Computed values

According to r2SCAN+U, Na3LiDy4Cu24O32 [Im-3] (remark: 4f moments left out) has a maximum local magnetic moment of 0.59 μ_B, a spontaneous magnetization of 0.00 T and a FM stabilisation energy against the most favourable competing order of -72 meV per magnetic atom.
According to r2SCAN+U, FeTi5Sn2O16 [C2/m] has a maximum local magnetic moment of 3.37 μ_B, a spontaneous magnetization of 0.00 T and a FM stabilisation energy against the most favourable competing order of -2.6 meV per magnetic atom.
At the r2SCANh level, CrRu12Ge10As [P3] shows a maximum local magnetic moment of 3.01 μ_B, a spontaneous magnetization of 0.00 T and a FM stabilisation energy against the most favourable competing order of -5 meV per magnetic atom.
According to r2SCAN+U, Ra2Fe2GeO7 [P21] has a maximum local magnetic moment of 3.75 μ_B, a spontaneous magnetization of 0.00 T and a FM stabilisation energy against the most favourable competing order of -128 meV per magnetic atom.
According to r2SCAN meta-GGA, Y3Co [Pnma] has a maximum local magnetic moment of 0.99 μ_B, a spontaneous magnetization of 0.00 T, a magnitude of the spin polarization at the Fermi level of 0.00 % and a FM stabilisation energy against the most favourable competing order of -19 meV per magnetic atom.
According to r2SCAN meta-GGA, EuZn7Ni8(CN)32 [I222] (remark: the magnetic order is undecided) has a maximum local magnetic moment of 6.60 μ_B, a spontaneous magnetization of 0.06 T and a FM stabilisation energy against the most favourable competing order of 0.0 meV per magnetic atom.
According to r2SCAN meta-GGA, Ni5Sb4O15 [P-3] has a maximum local magnetic moment of 1.64 μ_B, a spontaneous magnetization of 0.00 T, a magnitude of the spin polarization at the Fermi level of 0.00 % and a FM stabilisation energy against the most favourable competing order of -17 meV per magnetic atom.
According to r2SCAN+U, Ba2CuWO6 [I4/mmm] has a maximum local magnetic moment of 0.73 μ_B, a spontaneous magnetization of 0.00 T and a FM stabilisation energy against the most favourable competing order of -21 meV per magnetic atom.